formula  space group  system  functional  remark  result  measured
Al2Se5  C2/m, no. 12  -  r2SCAN + spin-orbit coupling  -  undoped Seebeck coefficient with scattering by density of states (900 K) -530 μV/K  -
wurtz-stannite AgCd2GaSe4  -  -  HSE06 + spin-orbit coupling  -  undoped carriers of each sign (900 K) 2.4e+15 per cm³  -
tellurium dioxide  C2/c, no. 15  -  r2SCAN+rVV10  -  energy above hull 11 meV/atom; cohesive energy 3.84 eV/atom; density 5.77 g/cm³; formation energy with spin-orbit coupling -1.091 eV/atom  TeO2 (P41212): cohesive energy = 3.57 eV per atom (heats of formation), formation enthalpy = -77.58 kcal/mol (291 K); TeO2 (paratellurite, P41212): density = 5.99 g/cm³ (298 K)
CdAlBiTe  R3m, no. 160  electrons as charge carriers  HSE06 + spin-orbit coupling  -  Seebeck coefficient at 300 K (doping 1e+18 per cm³) -71 μV/K; Seebeck coefficient at 300 K (doping 1e+19 per cm³) -34 μV/K  -
Ca3PCl3 perovskite  -  at a temperature of 600 K  r2SCAN+rVV10  -  frequency below which heat is carried in 100 nm grains (50%) 118 cm-1; frequency below which heat is carried in 100 nm grains (90%) 236 cm-1  -
B2 ZrRu  -  -  r²SCAN  -  highest phonon frequency 282 cm-1; mean phonon frequency 173 cm-1; Debye temperature of the mean phonon frequency 331 K; widest phonon gap 0 cm-1; zero point energy 32.1 meV/atom; isochoric specific heat at 298 K 0.244 J/(g K)  -
LuInO3  P63cm, no. 185  -  r²SCAN  signs depend on the cell's orientation  piezoelectric strain coefficient (d15) 0.1 pC/N; piezoelectric strain coefficient (d31) -0.1 pC/N; piezoelectric strain coefficient (d33) -0.2 pC/N  -
ZnGa2Te3Se  P1, no. 1  -  r2SCAN+rVV10 and r2SCAN  -  strongest Raman line 118 cm-1; strongest Raman line percent of area 32; strongest Raman line efficiency 5600 ×10⁻⁹ per cm per sr; total Raman efficiency 17000 ×10⁻⁹ per cm per sr; mean electronic permittivity 8.59  -